Formula; System; Functional; Remark; Parent-crystal ΔE vs. bulk monoclinic (P21/c) [meV per cation]
unsupported (010) nanosheet comprising 2 cationic layers of orthorhombic Pca21-Hf₀.₅Zr₀.₅O₂; P ∥ c, alternating Hf/Zr planes, unpassivated; r²SCAN+rVV10; not checked against measurements; 38.7
freestanding (112)-oriented tetragonal HfO₂ (P42/nmc) thin film with a thickness of 8 cation layers; indexed with a = 3.6 Å, b = 3.6 Å, c = 5.2 Å, 1 × (O → 2 F) per 36 Å² surface cell on each side; r²SCAN on r²SCAN+rVV10 geometries; not checked against measurements; 147.5
freestanding (110)-oriented tetragonal ZrO₂ (P42/nmc) thin film with a thickness of 6 cation layers; planes indexed using lattice constants 3.6, 3.6, 5.2 Å, after adsorption of 1 H₂O on each face of the 26 Å² cell; r²SCAN+rVV10; not checked against measurements; 60.9